Calculated properties

crystal & space group & system & theory & remark & result \\
\hline
hcp Ti & - & (11-20) surface, 7.3 Å film & DFT-LDA & doubtful & D(E) averaged from about 0.2 eV below to about 0.2 eV above E$_{F}$ 1.192 states/eV per atom \\
MoSiC$_{2}$ & P6$_{3}$mc, no. 186 & neutral C$_\text{i}$ defect, 32-atom cell & DFT-LDA & - & D(E) averaged from about 0.4 eV below to about 0.4 eV above E$_{F}$ 0.401 states/eV per atom \\
CuAl$_{2}$ & I4/mmm, no. 139 & Pt$_\text{Cu}$ defect, 1 in 9 & rev-vdW-DF2 & doubtful: it includes the strain energy of another functional's geometry & substitutional energy -1.70 eV \\
Ca2HfZrS6 & Pmc21 & - & MACE-MPA-0 (machine-learned potential) & - & mean atomic volume 21.9 Å³/atom \\